First-principles data

A surface Ir atom (bonded to 9 Ir, and to O of the adsorbate; 0.1 Å above the adsorbate-free surface's top heavy atom) beside intact adsorbed EtCOOH on Ir(111) (clean surface) (at a coverage of 0.98/nm²) was studied in r2SCAN ΔSCF on r2SCAN+rVV10 geometries (remark: its lab check passed, but had no case like this), where its Ir 4f7/2 core-level binding energy (CLBE, Fermi-level reference, aligned to one measured peak) equals 60.72 eV, its Ir 4f7/2 chemical shift referenced to the substrate's own Ir 4f7/2 line equals -0.09 eV, its Ir 4f7/2 BE shift from the substrate line (initial-state part only) equals -0.08 eV and its Ir 4f7/2 XPS shift due to final-state effects, measured from the substrate's own peak equals -0.01 eV.